Calculated properties

1L-InSe/1L-In2Se3-tet
functional: r2SCAN+rVV10 with HSE06 band edges
remark: this method failed a lab check: barrier for holes
Ev(In₂Se₃-tet) - Ev(InSe): 0.970 eV

1L-In2Se3-tet/1L-ZrSSe
functional: r2SCAN+rVV10 with HSE06 band edges
remark: this method failed a lab check: barrier for holes
Ev(ZrSSe) - Ev(In₂Se₃-tet): -0.772 eV

1L-SiH/1L-SnSe₂
functional: r2SCAN+rVV10 with HSE06 band edges
remark: unreliable, as it has next to no gap; this method failed a lab check: barrier for holes
Ev(SnSe₂) - Ev(SiH): -0.887 eV

1L-PdS₂/1L-MoTeS
functional: r2SCAN+rVV10 with HSE06 band edges
remark: this method failed a lab check: barrier for holes
Ev(MoTeS) - Ev(PdS₂): 0.0242 eV